[a collision-limit estimate on r2SCAN-D4//PBE0-D3(BJ)] gas-phase reaction Ta(O)Et3 → Ta(O)Et2 + Et (remark: not checked against measurements): log10 of an upper bound on the high-pressure rate constant in s⁻¹ (200 °C) = -12.4, log10 of an upper bound on the high-pressure rate constant in s⁻¹ (300 °C) = -6.9, log10 of an upper bound on the high-pressure rate constant in s⁻¹ (400 °C) = -3.0
[a collision-limit estimate on ωB97M(2)//PBE0-D3(BJ)] gas-phase reaction HfF3 → HfF2 + F (remark: not checked against measurements): log10 of an upper bound on the high-pressure rate constant in s⁻¹ (200 °C) = -54.3, log10 of an upper bound on the high-pressure rate constant in s⁻¹ (300 °C) = -41.9, log10 of an upper bound on the high-pressure rate constant in s⁻¹ (400 °C) = -33.2
[a collision-limit estimate on PBE0-D3(BJ)] gas-phase reaction InCl2(hmds) → InCl2 + hmds, hmds: bis(trimethylsilyl)amido (remark: not checked against measurements): log10 of an upper bound on the high-pressure rate constant in s⁻¹ (200 °C) = -13.4, log10 of an upper bound on the high-pressure rate constant in s⁻¹ (300 °C) = -7.5, log10 of an upper bound on the high-pressure rate constant in s⁻¹ (400 °C) = -3.3
[a collision-limit estimate on ωB97M(2)//PBE0-D3(BJ)] gas-phase reaction BMe2(NMe2) → BMe(NMe2) + Me (remark: not checked against measurements): log10 of an upper bound on the high-pressure rate constant in s⁻¹ (200 °C) = -28.7, log10 of an upper bound on the high-pressure rate constant in s⁻¹ (300 °C) = -20.4, log10 of an upper bound on the high-pressure rate constant in s⁻¹ (400 °C) = -14.6